Calculations on LuSi on Si(110), with segregated Zn with r²SCAN yield an interfacial energy γ of 0.81 J m⁻².
With r²SCAN, we obtain for a Zr2Rh contact on ZnO(000-1) an interfacial energy γ of -5.88 J m⁻².